Calculated properties

Calculations on MgPdSi [P-62m] with r2SCAN yield a density of 5.52 g/cm³, a cohesive energy of 3.97 eV/atom and a states at Fermi level of 0.322 per eV per atom.

Calculations on Rb3NiO2(O2)2 [P-1] with r2SCAN+U yield a formation energy of -1.08 eV per atom.

With HSE06, we obtain for Bi3O2Cl2F3 [P-1] a theoretical least direct gap of 4.76 eV.

With PBE, we obtain for Ba2YbF6 [P-3m1] a net magnetic moment of 0.00 μB per atom.

With r2SCAN+rVV10, we obtain for YCoGeH2 [P63/mmc] a formation energy of -0.59 eV per atom.

With PBEsol, we obtain for ScTi2H4 [Fd-3m] a formation energy of -0.52 eV per atom.

With r2SCAN+U, we obtain for InVCl2F2 [P4/mmm] a net magnetic moment of 0.00 μB per atom.

Calculations on LiCrS2 [P63mc] with PBE yield a theoretical least direct gap of 1.37 eV.